{"compound": "Ba2 Ge4 Sn1 Zn3", "space_group": "P4̄m2, tetragonal", "method": "r²SCAN", "elastic constant (C11) [GPa]": 78.1, "elastic constant (C12) [GPa]": 60.5, "elastic constant (C13) [GPa]": 31.2, "elastic constant (C33) [GPa]": 98.4, "elastic constant (C44) [GPa]": 42.8, "elastic constant (C66) [GPa]": 28.5}
{"compound": "La3 O12 Sr1 Ti4", "space_group": "P1, triclinic", "method": "r2SCAN+U", "elastic constant (C24) [GPa]": 6.1, "elastic constant (C25) [GPa]": 1.4, "elastic constant (C26) [GPa]": 0.6, "elastic constant (C34) [GPa]": 0.2, "elastic constant (C35) [GPa]": -15.0, "elastic constant (C36) [GPa]": 2.7}
{"compound": "C₇H₅KOS", "space_group": "C2/c, monoclinic", "method": "r2SCAN+rVV10", "elastic constant (C46) [GPa]": 0.1}
{"compound": "K1 O7 P2 Sc1", "space_group": "P2₁/c, monoclinic", "method": "r²SCAN", "elastic constant (C46) [GPa]": 0.4}
{"compound": "B3 F3 Li2 O4", "space_group": "P2₁2₁2₁, orthorhombic", "method": "r²SCAN", "elastic constant (C44) [GPa]": 33.1, "elastic constant (C55) [GPa]": 15.1, "elastic constant (C66) [GPa]": 9.3}
{"compound": "Mo4 Na5 O16 Y1", "space_group": "I4₁/a, tetragonal", "method": "r²SCAN", "elastic constant (C16) [GPa]": -7.0}
{"compound": "Ni1 Rh6 V5", "space_group": "Immm, orthorhombic", "method": "r²SCAN", "elastic constant (C11) [GPa]": 315, "elastic constant (C12) [GPa]": 195, "elastic constant (C13) [GPa]": 202, "elastic constant (C22) [GPa]": 353, "elastic constant (C23) [GPa]": 189, "elastic constant (C33) [GPa]": 323}
{"compound": "Sr4Ca3Pt2", "space_group": "C2/m", "method": "r²SCAN", "elastic constant (C11) [GPa]": 35.7, "elastic constant (C12) [GPa]": 20.4, "elastic constant (C13) [GPa]": 13.4, "elastic constant (C22) [GPa]": 42.8, "elastic constant (C23) [GPa]": 20.4, "elastic constant (C33) [GPa]": 24.8}
{"compound": "Ca2HfTiP4", "space_group": "P2/m", "method": "r²SCAN", "elastic constant (C11) [GPa]": 162, "elastic constant (C12) [GPa]": 42.8, "elastic constant (C13) [GPa]": 56.0, "elastic constant (C22) [GPa]": 163, "elastic constant (C23) [GPa]": 56.8, "elastic constant (C33) [GPa]": 153}
{"compound": "Lu2 Pb1 S4", "space_group": "Pnma, orthorhombic", "method": "r²SCAN", "elastic constant (C44) [GPa]": 41.8, "elastic constant (C55) [GPa]": 29.6, "elastic constant (C66) [GPa]": 29.7}
{"compound": "perovskite HoMnO₃", "method": "r2SCAN+U", "elastic constant (C11) [GPa]": 247, "elastic constant (C12) [GPa]": 159, "elastic constant (C13) [GPa]": 112, "elastic constant (C22) [GPa]": 297, "elastic constant (C23) [GPa]": 129, "elastic constant (C33) [GPa]": 280}
{"compound": "Cu7 Pt1", "space_group": "Fm3̄m, cubic", "method": "r²SCAN", "elastic constant (C11) [GPa]": 226, "elastic constant (C12) [GPa]": 153, "elastic constant (C44) [GPa]": 100}
{"compound": "Mg(AsF6)2", "space_group": "P-1", "method": "r2SCAN+rVV10", "elastic constant (C24) [GPa]": 0.7, "elastic constant (C25) [GPa]": 0.5, "elastic constant (C26) [GPa]": 1.1, "elastic constant (C34) [GPa]": -0.8, "elastic constant (C35) [GPa]": -3.8, "elastic constant (C36) [GPa]": 2.6}
{"compound": "Co3 Mn1 Te4", "space_group": "P4̄3m, cubic", "method": "r²SCAN", "elastic constant (C11) [GPa]": 44.2, "elastic constant (C12) [GPa]": 17.9, "elastic constant (C44) [GPa]": 21.9}
{"compound": "Ca2TaWN5", "space_group": "Cmc21", "method": "r²SCAN", "elastic constant (C44) [GPa]": 63.2, "elastic constant (C55) [GPa]": 40.0, "elastic constant (C66) [GPa]": 80.6}
{"compound": "C₁₆H₁₄N₂O₄", "space_group": "P1̄, triclinic", "method": "r2SCAN+rVV10", "elastic constant (C45) [GPa]": -10.2, "elastic constant (C46) [GPa]": 20.2, "elastic constant (C56) [GPa]": -17.8}
{"compound": "Cu2 Ga2 S1 Te3", "space_group": "C2, monoclinic", "method": "r2SCAN+rVV10", "elastic constant (C44) [GPa]": 39.8, "elastic constant (C55) [GPa]": 27.5, "elastic constant (C66) [GPa]": 42.8, "elastic constant (C15) [GPa]": -10.8, "elastic constant (C25) [GPa]": 0.9, "elastic constant (C35) [GPa]": 10.1}
{"compound": "As4 Ge1 Te7", "space_group": "P3̄m1, trigonal", "method": "r2SCAN+rVV10", "elastic constant (C11) [GPa]": 100, "elastic constant (C12) [GPa]": 21.9, "elastic constant (C13) [GPa]": 22.5, "elastic constant (C33) [GPa]": 37.6, "elastic constant (C44) [GPa]": 25.8, "elastic constant (C14) [GPa]": 13.1}
{"compound": "In1 Ir2 Nb2 Sb1", "space_group": "I4̄2d, tetragonal", "method": "r²SCAN", "elastic constant (C11) [GPa]": 278, "elastic constant (C12) [GPa]": 137, "elastic constant (C13) [GPa]": 138, "elastic constant (C33) [GPa]": 276, "elastic constant (C44) [GPa]": 77.7, "elastic constant (C66) [GPa]": 78.5}
{"compound": "Am1 I3 O9", "space_group": "P2₁/c, monoclinic", "method": "r²SCAN", "elastic constant (C44) [GPa]": 17.0, "elastic constant (C55) [GPa]": 14.7, "elastic constant (C66) [GPa]": 17.6, "elastic constant (C15) [GPa]": 1.0, "elastic constant (C25) [GPa]": -8.1, "elastic constant (C35) [GPa]": -5.9}
{"compound": "defect chalcopyrite CdAl₂Te₄", "method": "r2SCAN+rVV10", "elastic constant (C16) [GPa]": 0.5}
{"compound": "Y2GeSb", "space_group": "Cmcm", "method": "r2SCAN+rVV10", "elastic constant (C11) [GPa]": 132, "elastic constant (C12) [GPa]": 27.9, "elastic constant (C13) [GPa]": 75.9, "elastic constant (C22) [GPa]": 153, "elastic constant (C23) [GPa]": 15.1, "elastic constant (C33) [GPa]": 119}
{"compound": "MnPd3Au2", "space_group": "Cmmm", "method": "r²SCAN", "elastic constant (C11) [GPa]": 198, "elastic constant (C12) [GPa]": 118, "elastic constant (C13) [GPa]": 154, "elastic constant (C22) [GPa]": 200, "elastic constant (C23) [GPa]": 148, "elastic constant (C33) [GPa]": 199}
{"compound": "Al1 Au7", "space_group": "Fm3̄m, cubic", "method": "r²SCAN", "elastic constant (C11) [GPa]": 170, "elastic constant (C12) [GPa]": 144, "elastic constant (C44) [GPa]": 27.2}
{"compound": "Co1 Fe1 Ti4", "space_group": "Cmmm, orthorhombic", "method": "r²SCAN", "elastic constant (C11) [GPa]": 214, "elastic constant (C12) [GPa]": 85.8, "elastic constant (C13) [GPa]": 106, "elastic constant (C22) [GPa]": 221, "elastic constant (C23) [GPa]": 85.7, "elastic constant (C33) [GPa]": 214}
{"compound": "Bi5O2S5", "space_group": "C2/m", "method": "r²SCAN", "elastic constant (C44) [GPa]": 6.6, "elastic constant (C55) [GPa]": 14.7, "elastic constant (C66) [GPa]": 30.6, "elastic constant (C15) [GPa]": 1.4, "elastic constant (C25) [GPa]": 2.6, "elastic constant (C35) [GPa]": 2.9}
{"compound": "Cs2NaCrF6", "space_group": "R-3m", "method": "r2SCAN+U", "elastic constant (C11) [GPa]": 66.9, "elastic constant (C12) [GPa]": 26.1, "elastic constant (C13) [GPa]": 24.8, "elastic constant (C33) [GPa]": 70.7, "elastic constant (C44) [GPa]": 19.4, "elastic constant (C14) [GPa]": -2.9}
{"compound": "Al2 Ba3 Bi4", "space_group": "C2/c, monoclinic", "method": "r2SCAN+rVV10", "elastic constant (C44) [GPa]": 12.1, "elastic constant (C55) [GPa]": 8.8, "elastic constant (C66) [GPa]": 17.7, "elastic constant (C15) [GPa]": -5.1, "elastic constant (C25) [GPa]": -4.8, "elastic constant (C35) [GPa]": 7.2}
{"compound": "Au1 Ba2 Ca1 Sr1", "space_group": "P4/mmm, tetragonal", "method": "r²SCAN", "elastic constant (C11) [GPa]": 32.9, "elastic constant (C12) [GPa]": 8.7, "elastic constant (C13) [GPa]": 12.2, "elastic constant (C33) [GPa]": 31.4, "elastic constant (C44) [GPa]": 10.1, "elastic constant (C66) [GPa]": 6.0}
{"compound": "Mn2GaCr3O8", "space_group": "R-3m", "method": "r2SCAN+U", "elastic constant (C11) [GPa]": 298, "elastic constant (C12) [GPa]": 144, "elastic constant (C13) [GPa]": 123, "elastic constant (C33) [GPa]": 308, "elastic constant (C44) [GPa]": 60.3, "elastic constant (C14) [GPa]": 20.2}
{"compound": "Ba2 Ca1 F8", "space_group": "Cm, monoclinic", "method": "r²SCAN", "elastic constant (C46) [GPa]": 7.7}
{"compound": "Al4 Pt3 Sr2 Zn1", "space_group": "P4̄m2, tetragonal", "method": "r²SCAN", "elastic constant (C11) [GPa]": 131, "elastic constant (C12) [GPa]": 62.3, "elastic constant (C13) [GPa]": 86.8, "elastic constant (C33) [GPa]": 125, "elastic constant (C44) [GPa]": 27.3, "elastic constant (C66) [GPa]": 19.6}